Task: estimate the RPBE//PBE0-D3(BJ) result for the gas-phase reaction Ru(CH2CHCH2)2(cod) → Ru(cod) + CH2CHCH2CH2CHCH2 (cod: 1,5-cyclooctadiene) (remark: the same calculation in ωB97M-V missed its lab check on main-group barriers).
Answer: activation enthalpy at 298 K (one step) 225.7 kJ/mol

Q: What does ωB97M-V//ωB97X-D3(BJ) give for the gas-phase reaction SiCl3(CH2CH2CH3) + SiH(OSiH3)3 → SiHCl2(CH2CH2CH3) + SiCl(OSiH3)3 (second reactant: a molecular model of a hydride; surface modeled: silica) (remark: not checked against measurements)?
A: The activation enthalpy at 298 K (from separated reactants, singlet path) is 164.8 kJ/mol.

Task: estimate the ωB97M-V//ωB97X-D3(BJ) result for the gas-phase reaction HfCp2Cl2 + cyclo[NHSiH2NHSiH2] → Hf(NHSiH2NHSiH2(cyclo[CHCHCHCHCH]))CpCl2 (second reactant: a molecular model of a silazane ring of two Si; surface modeled: silicon nitride) (remark: not checked against measurements; a structure keeps a stray imaginary mode).
Answer: activation enthalpy at 298 K (from separated reactants, singlet path) 96.6 kJ/mol

Q: What does r²SCAN-D4//ωB97X-D3(BJ) give for the silyl-transfer reaction NbF5 + Si2Cl6 → Nb(SiCl3)F4 + SiCl3F in the gas phase (remark: not checked against measurements)?
A: The activation enthalpy at 298 K (from separated reactants, singlet path) is 116.9 kJ/mol.

Task: estimate the r²SCAN-D4//ωB97X-D3(BJ) result for the gas-phase protolysis MoOCl4 + HN(CH3)2 → MoO(N(CH3)2)Cl3 + HCl (remark: the same calculation in ωB97M-V missed its lab check on activation energies).
Answer: activation enthalpy at 298 K (from separated reactants, singlet path) 11.8 kJ/mol

Task: estimate the rev-vdW-DF2//PBE0-D3(BJ) result for the gas-phase reaction CH3NC(CH3)NCH2 → CH3NCCH2 + CH2NH (remark: the same calculation in ωB97M-V missed its lab check on main-group barriers).
Answer: activation enthalpy at 298 K (one step) 260.9 kJ/mol

Q: What does r²SCAN+rVV10//PBE0-D3(BJ) give for the gas-phase reaction Zn(iPr-amd)(C2H5) → ZnH(iPr-amd) + C2H4 (iPr-amd: N,N'-diisopropylacetamidinate) (remark: the same calculation in ωB97M-V missed its lab check on main-group barriers)?
A: The activation enthalpy at 298 K (one step) is 172.2 kJ/mol.

Q: What does ωB97M-V//ωB97X-D3(BJ) give for the gas-phase silylation NbF5 + SiH2Cl2 → Nb(SiHCl2)F4 + HF (remark: not checked against measurements)?
A: The activation enthalpy at 298 K (from separated reactants, singlet path) is 169.6 kJ/mol.

Task: estimate the r²SCAN-D4//ωB97X-D3(BJ) result for the gas-phase protolysis CoCp2 + HCl → CoCpCl + CpH (remark: the same calculation in ωB97M-V missed its lab check on activation energies; a lower saddle may exist).
Answer: activation enthalpy at 298 K (from separated reactants, doublet path) 70.4 kJ/mol

Q: What does ωB97M-V//PBE0-D3(BJ) give for the gas-phase reaction Se(OEt)2 + H2O → Se(OH)(OEt) + EtOH (remark: not checked against measurements; the barrier from the reactants' complex may be much higher)?
A: The activation enthalpy at 298 K (one step, from separated reactants) is 119.3 kJ/mol, the Gibbs energy of activation at 298 K and 1 bar (one step, from separated reactants) is 166 kJ/mol, the Gibbs energy of activation at 500 K and 1 bar (one step, from separated reactants) is 198 kJ/mol and the Gibbs energy of activation at 700 K and 1 bar (one step, from separated reactants) is 229 kJ/mol.

Task: estimate the PBE0-D3(BJ)//ωB97X-D3(BJ) result for the gas-phase oxidative addition CuI + NH3 → CuH(NH2)I (remark: the same calculation in ωB97M-V missed its lab check on activation energies).
Answer: activation enthalpy at 298 K (from separated reactants, triplet path) 252.5 kJ/mol

Q: What does ωB97M-V//PBE0-D3(BJ) give for the gas-phase reaction IrCp(C2H4)2 + NH3 → Ir(NH2)(C2H4)2 + CpH (remark: not checked against measurements; the saddle lies below the separated products; the barrier from the reactants' complex may be much higher)?
A: The activation enthalpy at 298 K (one step, from separated reactants) is 165.8 kJ/mol, the Gibbs energy of activation at 298 K and 1 bar (one step, from separated reactants) is 216 kJ/mol, the Gibbs energy of activation at 500 K and 1 bar (one step, from separated reactants) is 250 kJ/mol and the Gibbs energy of activation at 700 K and 1 bar (one step, from separated reactants) is 284 kJ/mol.

Q: What does r²SCAN-D4//PBE0-D3(BJ) give for the gas-phase reaction NbMe5 + H2O → NbMe4(OH) + CH4 (remark: not checked against measurements; the barrier from the reactants' complex may be much higher)?
A: The activation enthalpy at 298 K (one step, from separated reactants) is 3.2 kJ/mol.

Q: What does optB88-vdW//PBE0-D3(BJ) give for the gas-phase reaction Nb((CH3)3CN)(N(CH3)2)3 → NbH((CH3)3CN)(N(CH3)2)2 + CH3NCH2 (remark: the same calculation in ωB97M-V missed its lab check on main-group barriers; the saddle lies below the separated products)?
A: The activation enthalpy at 298 K (one step) is 163.5 kJ/mol.

Task: estimate the ωB97M-V//PBE0-D3(BJ) result for the gas-phase reaction SiBr4 + HF → SiFBr3 + HBr (remark: not checked against measurements; the barrier from the reactants' complex may be much higher).
Answer: activation enthalpy at 298 K (one step, from separated reactants) 122.0 kJ/mol, Gibbs energy of activation at 298 K and 1 bar (one step, from separated reactants) 159 kJ/mol, Gibbs energy of activation at 500 K and 1 bar (one step, from separated reactants) 184 kJ/mol and Gibbs energy of activation at 700 K and 1 bar (one step, from separated reactants) 210 kJ/mol

Task: estimate the PBE0-D3(BJ)//ωB97X-D3(BJ) result for the gas-phase reaction Si(CH3)3(N(CH3)2) + cyclo[OSiH2OSiH2] → Si(CH3)3(OSiH2OSiH2N(CH3)2) (second reactant: a molecular model of a siloxane ring of two Si; surface modeled: silica) (remark: not checked against measurements).
Answer: activation enthalpy at 298 K (from separated reactants, singlet path) 5.5 kJ/mol